First-principles data

According to r2SCAN+DMFT on the frontier bands at 600 K, paramagnetic, VO2 (vanadium(IV) oxide) (Pbcn) (bands: r2scan, kelvin: 600) has a screened local moment along a single axis in paramagnetic frontier-band DMFT of 0.9 Bohr magnetons. According to r2SCAN+DMFT on the frontier bands at 600 K with U = 4.2 eV and J = 0.47 eV, paramagnetic, V2Ta4Sr7O21 (R32) (u: 4.2, j: 0.47, bands: r2scan, kelvin: 600) has a screened local moment along a single axis in paramagnetic frontier-band DMFT of 1 Bohr magnetons.